Calculated properties

Formula & Symmetry & System & Functional & Remark & Result \\
\hline
zinc-blende BP & F-43m & Ge on B's site, charge +1, no free-carrier scattering, 1e20 defects/cm³ & HSE06 (partly with r2SCAN force constants) + T-matrix and Boltzmann transport & the same calculation in r2SCAN missed its lab check on dopants that give free carriers; from a small supercell, whose images affect the defect strongly & average rate of phonon scattering by defects at 1.5 THz from bond-stiffness changes alone 0.011 ns⁻¹; average rate of phonon scattering by defects at 2 THz from bond-stiffness changes alone 0.036 ns⁻¹; average rate of phonon scattering by defects at 3 THz from bond-stiffness changes alone 0.20 ns⁻¹; average rate of phonon scattering by defects at 4 THz from bond-stiffness changes alone 0.75 ns⁻¹; average rate of phonon scattering by defects at 6 THz from bond-stiffness changes alone 8.3 ns⁻¹; average rate of phonon scattering by defects at 8 THz from bond-stiffness changes alone 60 ns⁻¹ \\
β-Si3N4 & - & (Si_N–V_N) defect complex, first N site 3-coordinate by Si, mean 1.73 Å, second N site 3-coordinate by Si, mean 1.74 Å, spin-only moments 0 μB (charge +2) and 1 μB (charge +1), charge +2 in a higher-lying local minimum & HSE06 hybrid DFT & such values missed their lab check & photoluminescence linewidth at 0 K for recombination of a conduction-band electron with the defect in charge state +2 0.59 eV \\
rocksalt-structured AlN with substitutional Hf (12.5% of cation sites) and charge-compensating cation vacancies (4.17% of cation sites) & - & fully relaxed, single Al40Hf6N48 SQS & DFT-LDA & the same calculation in HSE06 missed its lab check & calculated energy gap (counting any defect levels) 2.13 eV \\
amorphous InGaZnO4 generated with a cooling rate of 3 K/ps & - & In atom (bonded to 6 O; 3.72 Å from the defect) at an O vacancy holding two H (charge 0; as two H on metals; the missing O was bonded to 2 In and 1 Ga; nearest metals Ga at 1.9 Å, In at 2.0 Å, In at 2.5 Å, Zn at 3.1 Å and Ga at 3.4 Å) & LAK on r2SCAN geometries & such values missed their lab check, which had only other elements; a learned potential made the glass & ¹¹⁵In quadrupolar coupling constant C_Q -234 MHz \\
Pt & Fm-3m & 1/2⟨110⟩ dislocation with its line perpendicular to the Burgers vector, b ∥ ⟨110⟩ with b = 1/2⟨110⟩, ξ ∥ ⟨112⟩, (111) glide plane, periodic array of dipoles with cores spaced 25 Å & RPBE on PBEsol geometries & not checked against measurements & total dislocation energy per unit length, core plus elastic 0.669 eV/Å \\
MoO2Cl2 on Ge(100)-(2×1) with each dimer atom capped by a single H & - & coverage 0.78 per nm², reacted: its Mo on 1 Ge, 1 of its O on 1 Ge, inserted into a surface bond, and in the surface 1 Ge-Ge bond opened & ωB97M-V//r2SCAN+rVV10 & not checked against measurements; other products may be lower & reactive adsorption energy E_ads vs. gas-phase adsorbate (more negative = stronger binding) -0.59 eV \\
dissociation of adsorbed CH2CCH into adsorbed CH2C and adsorbed CH on the Ru/Si-terminated (110) surface of CsCl-type RuSi & - & - & r2SCAN+rVV10//rev-vdW-DF2 & the same calculation in rev-vdW-DF2 missed its lab check & activation barrier relative to the adsorbed reactant 0.92 eV \\
cassiterite (SnO2) & - & Cu_Sn, most stable geometry for each charge state & HSE06 hybrid DFT & not checked against measurements & relaxation volume ΔV_rel of the -1 charge state, Fermi energy at the valence band edge -4.4 Å³; relaxation volume in charge state -1 with the Fermi level at the conduction band minimum -13.2 Å³ \\
gas-phase dissociative electron attachment e⁻ + Al(NMe2)3 → Al(NMe2)2 + NMe2⁻ & - & - & r2SCAN-D4//ωB97X-D3(BJ) & not checked against measurements & thermochemical reaction threshold ΔE(0 K) 3.23 eV \\
benzene adsorbed on bare α-MoO3(010) & - & molecularly adsorbed at 0.77 per nm² & ωB97M-V//r2SCAN+rVV10 & - & adsorption energy (negative if bound) -0.30 eV \\
the gas-phase dissociative ionization e⁻ + W(CO)4(OH2) → W(CO)4 + H2O⁺ + 2 e⁻ & - & - & r2SCAN-D4//ωB97X-D3(BJ) & not checked against measurements & thermochemical reaction threshold ΔE(0 K) 13.53 eV \\
clean Co(0001) surface & - & reaction HfCl4 → HfCl3* + Cl*, surface cell area 0.84 nm² & rev-vdW-DF2//r2SCAN+rVV10 & r2SCAN+rVV10 missed its lab check on barriers & activation barrier relative to the adsorbed state 0.12 eV; ΔE‡ relative to the separated reactants -1.74 eV \\
MoHO2I* → MoO2I* + H* on Mo(110) & - & - & harmonic transition-state theory on optB88-vdW//rev-vdW-DF2 & the same calculation in rev-vdW-DF2 missed its lab check on barriers & log10(kf/s⁻¹) at 200 °C 9.3; log10(kf/s⁻¹) at 300 °C 10.0; log10(kf/s⁻¹) at 400 °C 10.5 \\
Al2O3 on As-terminated In0.5Ga0.5As(001) & - & As atom (bonded to 1 Ga at 2.49 Å, 1 As at 2.50 Å and 1 In at 2.63 Å; 0.0 Å from the defect's centre; 1.0 Å into the In0.5Ga0.5As from the interface) at an As dangling bond (backed by one As, one Ga and one In) (charge -1; 1.0 Å into the In0.5Ga0.5As from the interface) in a stack & PBEsol ΔSCF on HSE06 geometries & atoms' shifts narrowly missed their lab check; one small model of the interface; the alloy is an ordered stand-in & As 3d core-level shift relative to the same atom in the defect-free structure -1.04 eV; As 3d ΔBE, initial-state part (with defect minus without, same atom) -0.84 eV; As 3d ΔBE, final-state part (with defect minus without, same atom) -0.20 eV \\
Si(100)-(2×1) surface with every surface dimer terminated by one F per atom & - & etch step (*Si)2SiF2 + F2(g) → (*Si)SiF3 + *SiF (F2 breaking the Si-Si back bond; once the site has reacted with 1 F2), 1.18 nm² supercell & RPBE//r2SCAN+rVV10 & not checked against measurements & E(product) − E(separated reactants) -6.30 eV; ΔE_rxn (separated reactants → product, most favourable site found) -6.73 eV \\
amorphous Al2O3 with a surface OH density of 7.2 nm⁻² & - & C atom (bonded to 3 H and C) of intact adsorbed butanal, surface coverage 0.90 nm⁻² & HSE06 ΔSCF on r2SCAN+rVV10 geometries & not checked against measurements; one small patch, and a learned potential made the glass; the surface is metastable, as it has a lower form & core-level C 1s binding-energy shift (relative to C bonded to 3 H and C in gaseous butanal) -0.11 eV \\